monoclinic C6H19N4O7P (space group P2_1)
functional: r2SCAN+rVV10
nearest neighbours (H–O): 0.98 Å
nearest neighbours (H–N): 1.01 Å
nearest neighbours (C–H): 1.09 Å
nearest neighbours (C–O): 1.25 Å
nearest neighbours (C–N): 1.33 Å
nearest neighbours (P–O): 1.50 Å

orthorhombic LuCd3 (space group Cmcm)
functional: r²SCAN
nearest neighbours (Cd–Cd): 2.96 Å
nearest neighbours (Lu–Cd): 3.13 Å

CsK2Mn(PO4)2 (space group C2/m)
functional: r2SCAN+U
nearest neighbours (P–O): 1.52 Å
nearest neighbours (Mn–O): 1.94 Å
nearest neighbours (K–O): 2.76 Å
nearest neighbours (Cs–O): 3.07 Å

tetragonal ScTi2W (space group P4/mmm)
functional: r²SCAN
nearest neighbours (Ti–W): 2.71 Å
nearest neighbours (Sc–Ti): 3.09 Å

tetragonal CaRu2Ga2C (space group P4/mmm)
functional: r²SCAN
nearest neighbours (Ru–C): 2.03 Å
nearest neighbours (Ga–Ga): 2.48 Å
nearest neighbours (Ca–C): 2.80 Å

monoclinic Cr(PO4)F (space group C2/c)
functional: r2SCAN+U
nearest neighbours (P–O): 1.53 Å
nearest neighbours (Cr–O): 1.86 Å
nearest neighbours (Cr–F): 1.91 Å

ScRu2Al (space group P4/mmm)
functional: r²SCAN
nearest neighbours (Ru–Al): 2.68 Å
nearest neighbours (Sc–Ru): 2.68 Å

YMgPt4Ga2 (space group R-3m)
functional: r²SCAN
nearest neighbours (Mg–Pt): 2.54 Å
nearest neighbours (Pt–Ga): 2.56 Å
nearest neighbours (Y–Pt): 3.01 Å

BaZnGa (space group P-6m2)
functional: r²SCAN
nearest neighbours (Zn–Ga): 2.54 Å
nearest neighbours (Ba–Zn): 3.61 Å

orthorhombic BaAg2GaSn (space group Imm2)
functional: r²SCAN
nearest neighbours (Ag–Ga): 2.64 Å
nearest neighbours (Ga–Sn): 2.79 Å
nearest neighbours (Ba–Ag): 3.48 Å

cubic ScCo4Sn (space group F-43m)
functional: r²SCAN
nearest neighbours (Co–Co): 2.43 Å
nearest neighbours (Sc–Co): 2.87 Å
nearest neighbours (Co–Sn): 2.88 Å

monoclinic Pb5SnSe6 (space group C2/m)
functional: r2SCAN+rVV10
nearest neighbours (Sn–Se): 3.02 Å
nearest neighbours (Pb–Se): 3.06 Å